First-principles data

When Tb (P63/mmc) is measured, the ordered moment is 9.5 μB (hcp, for Tb, neutron diffraction). At the BLYP level, hcp Tb (P63/mmc) (remark: 4f moments left out) shows a Tb spin moment of 0.00 μ_B.